rhombohedral CoSnH6 (cobalt tin hydride) (No. 148) was studied in r2SCAN meta-GGA, where its volume equals 8.2 Å³ per atom.